Computed values

At the derived from our DFT code (r2SCAN) and from the RPA on formation and cohesion (on r2SCAN's orbitals) level, CaNiAl2 [Cmcm, no. 63] shows a RPA–DFT formation energy discrepancy of 0.05 eV atom⁻¹.
At the derived from our DFT code (r2SCAN) and from the RPA on formation and cohesion (on r2SCAN's orbitals) level, rhombohedral BaCeO3 shows a RPA–DFT formation energy discrepancy of 0.02 eV atom⁻¹.
At the derived from our DFT code (r2SCAN) and from the RPA on formation and cohesion (on r2SCAN's orbitals) level, Zr5Pt3C [P63/mcm] shows a RPA–DFT formation energy discrepancy of 0.06 eV atom⁻¹.
At the derived from VASP (r2SCAN) and from the RPA on formation and cohesion (on r2SCAN's orbitals) level, YCoC2 [Amm2, no. 38] shows a RPA–DFT formation energy discrepancy of 0.03 eV atom⁻¹.
According to derived from VASP (r2SCAN) and from the RPA on formation and cohesion (on r2SCAN's orbitals), Y3ZrO6 [R-3, no. 148] has a RPA–DFT formation energy discrepancy of 0.01 eV atom⁻¹.
At the derived from VASP (r2SCAN) and from the RPA on formation and cohesion (on r2SCAN's orbitals) level, CdSiN2 [I-42d] shows a RPA–DFT formation energy discrepancy of 0.06 eV atom⁻¹.
At the derived from our DFT code (r2SCAN) and from the RPA on formation and cohesion (on r2SCAN's orbitals) level, CaRhGa2 [Cmcm, no. 63] shows a RPA–DFT formation energy discrepancy of 0.07 eV atom⁻¹.
According to derived from our DFT code (r2SCAN) and from the RPA on formation and cohesion (on r2SCAN's orbitals), CaIn2 [Imma, no. 74] has a RPA–DFT formation energy discrepancy of 0.14 eV atom⁻¹.